DFT results

Formula & Symmetry & System & Method & Result \\
\hline
RuCo2 & - & (100) film, about 9 Å thick ({10-12} on the underlying hexagonal axes), with Al for the outermost Co & DFT-PBEsol & average nearest-neighbor distance 2.435 angstrom; vertical distance between the top and bottom atoms 7.708 angstrom; distance from a substituent to the closest unsubstituted atom of the slab 2.402 angstrom \\
orthorhombic In1 N3 Sc1 Y1 & Imm2, orthorhombic & (010)-oriented surface, 9.5 Å thick & DFT-r2SCAN & average nearest-neighbor distance 2.276 angstrom; slab thickness d between the centres of the outermost atoms 7.124 angstrom; minimum nearest-neighbour distance 2.207 angstrom \\